Calculated properties

In the lab, undoped ZnGeP2 (I-42d) shows a band gap of 2.2 eV. HSE06 hybrid DFT predicts that titanium at the germanium position in chalcopyrite ZnGeP2 (1 in 8) has a calculated maximum bandgap in the neighbourhood of the Fermi energy of 1.586 eV and a calculated energy gap between occupied and unoccupied states of 1.586 eV.
vdW-DF3-opt1 predicts that a neutral germanium-on-calcium antisite defect in Ca1 Ge1 N1 (P4/nmm, tetragonal) (24-atom cell, from the pure elements) (remark: doubtful: it includes the strain energy of another functional's geometry) has a formation enthalpy of 3.78 eV.
PET-OMAD-S (machine-learned potential) predicts that PtAg (Pmmn) has a formation energy from the elements of 0.01 eV per atom.
DFT-LDA gives Zr substituting for Hf in HfVCo4 (F-43m) (1 in 4) a D(E) averaged from about 0.4 eV below to about 0.4 eV above EF of 1.651 states/eV per atom, a spin polarization near the Fermi level of -0.12 % and a largest on-site spin moment of 0.014 μB.
MACE-MPA-0 (machine-learned potential) gives Ni6SiGe (Fm-3m) a formation energy from the elements of -0.35 eV per atom.
HSE06 hybrid DFT predicts that the (001) surface of Mg2IrZn2 (C2/c) (6.6 Å film) has a vacuum work function of 3.48 eV.
r2SCAN meta-GGA gives a neutral vacancy on the silver sublattice in Ag1 Mg2 Y3 (P4/mmm, tetragonal) (24-atom cell) a D(E) averaged from about 0.4 eV below to about 0.4 eV above EF of 0.931 states/eV per atom.
MS-B86bl predicts that the (010) facet of Co1 Cr1 P2 (P2_1/m, monoclinic) (10.7 Å film) (remark: doubtful) has a vacuum work function of 4.57 eV.
HSE06 hybrid DFT predicts that Nb substituting for W (next to 8 W) in Ta4W5 (I4/mmm) (1 in 15) has a substitution energy of 0.02 eV.
HSE06 hybrid DFT gives tantalum at the zirconium position in Cs2 O3 Zr1 (Cmcm, orthorhombic) (1 in 6) a substitution energy of 2.76 eV.
DFT (PBEsol) gives the (010) facet of Mo2 Ta1 W1 (Immm, orthorhombic) (11.2 Å film) a surface energy per unit area of 3.21 J m-2.
HISS gives the (100) facet of ordered PbSe0.4Te0.6 (Immm, orthorhombic) (4.4 Å film) (remark: doubtful: the cells may differ in a second way, such as a distortion that only some of them made, so their differences needn't come from the stated change) an electron affinity of 3.37 eV.
DFT-LDA gives silver at the copper position (next to 4 Cu, 4 Mg and 4 Pd) in Cu3 Mg2 Pd3 (Pmmm, orthorhombic) (1 in 12) (remark: doubtful: it includes the strain energy of another functional's geometry) a substitution energy of -0.12 eV.
DFT (PBEsol) gives Au3 Ca4 Zn1 (Pmm2, orthorhombic) an atomic volume of 24.7 Å3/atom.
BLYP gives hafnium at the zirconium position (8-fold site) in Ir3 Zr5 (P6_3/mcm, hexagonal) (1 in 20) a D(E) averaged from about 0.4 eV below to about 0.4 eV above EF of 0.874 states/eV per atom.
r²SCAN+SOC predicts that a neutral vacancy on the calcium sublattice in Ca2 Pd9 Sb4 (P-3m1, trigonal) (45-atom cell) has a D(E) averaged from about 0.4 eV below to about 0.4 eV above EF of 0.461 states/eV per atom.
r²SCAN+SOC gives rubidium at the barium position in Ba1 La1 Si2 Zn2 (P-3m1, trigonal) (11.1% Rb) a D(E) averaged from about 0.4 eV below to about 0.4 eV above EF of 0.422 states/eV per atom.
DFT (PBEsol) predicts that the (10-10) facet of Ga1 La1 Ni2 (P6_3/mmc, hexagonal) (7.2 Å film) has a surface energy per unit area of 1.72 J m-2.
r²SCAN+D3(BJ) predicts that a sheet of Ge3As2P (C2/m) (2 layers) has an ionization potential of 5.17 eV.
r2SCAN meta-GGA gives the (11-20) facet of ordered Hg0.25Zn0.75Se (P3m1, trigonal) (8.1 Å film) an ionization potential of 5.93 eV.
mBEEF predicts that Ag3 Al8 Cu2 Ni1 (Pm, monoclinic) (remark: doubtful: it includes the strain energy of another functional's geometry) has a formation energy from the elements of -0.16 eV per atom.
r2SCAN meta-GGA gives lead at the hafnium position (3-fold site) in Hf3 N4 Sc2 (P-3m1, trigonal) (1 in 12) a substitution energy of 3.23 eV.
r²SCAN+SOC predicts that bismuth at the tin position in Hf4 Ni1 Sn1 (P4/mcc, tetragonal) (1 in 4) (remark: doubtful: it includes the strain energy of another functional's geometry) has a substitution energy of 0.78 eV.
HSE12s+SOC gives Ba substituting for Ca in SrCaN4 (C2) (25% Ba) a D(E) averaged from about 0.4 eV below to about 0.4 eV above EF of 0.363 states/eV per atom.